Simulation summary

At the HSE06 with r2SCAN's spin-orbit shift level, a vertical W0.5Mo0.5Se2/PbBi2Te4 heterostructure of monolayers shows a calculated energy gap of W0.5Mo0.5Se2 of 1.76 eV. According to HSE06 with r2SCAN's spin-orbit shift, BiOBr on Bi2Te3 has a calculated energy gap of BiOBr of 3.08 eV. At the HSE06 with r2SCAN's spin-orbit shift level, a vertical HfSe3/Bi2Te3 heterostructure of monolayers shows a calculated energy gap of HfSe3 of 1.05 eV. At the HSE06 with r2SCAN's spin-orbit shift level, In2Se3-tet on PbBi2Te4 shows a calculated energy gap of In2Se3-tet of 1.50 eV. At the HSE06 with r2SCAN's spin-orbit shift level, a vertical Sb2Te2Se/Bi2Te2Se heterostructure of monolayers shows a calculated energy gap of Sb2Te2Se of 0.762 eV.